Calculated properties

We ran transition-state theory on r2SCAN-D4//PBE0-D3(BJ) on the gas-phase reaction GeH3Et → GeH2 + C2H6 (remark: not checked against measurements) and found that its log10 of the high-pressure rate constant in s⁻¹ (200 °C) is -11.4, its log10 of the high-pressure rate constant in s⁻¹ (300 °C) is -7.0 and its log10 of the high-pressure rate constant in s⁻¹ (400 °C) is -3.9.

We ran transition-state theory on r2SCAN-D4//PBE0-D3(BJ) on the gas-phase reaction SiH3(vinyl) → SiH4 + C2H2 (remark: not checked against measurements) and found that its log10 of the high-pressure rate constant in s⁻¹ (200 °C) is -28.2, its log10 of the high-pressure rate constant in s⁻¹ (300 °C) is -20.9 and its log10 of the high-pressure rate constant in s⁻¹ (400 °C) is -15.7.

When the gas-phase reaction PH2(NHMe) → PH + MeNH2 is calculated with transition-state theory on CCSD(T)//PBE0-D3(BJ) (remark: not checked against measurements; the products need a change of spin), the log10 of the high-pressure rate constant in s⁻¹ (200 °C) is -12.6, the log10 of the high-pressure rate constant in s⁻¹ (300 °C) is -8.0 and the log10 of the high-pressure rate constant in s⁻¹ (400 °C) is -4.9.

When the gas-phase reaction Ba(NEt2)2 → BaH(NEt2) + EtN=CHMe is calculated with transition-state theory on ωB97M(2)//PBE0-D3(BJ) (remark: not checked against measurements; the saddle lies below the separated products), the log10 of the high-pressure rate constant in s⁻¹ (200 °C) is 2.4, the log10 of the high-pressure rate constant in s⁻¹ (300 °C) is 4.7 and the log10 of the high-pressure rate constant in s⁻¹ (400 °C) is 6.0.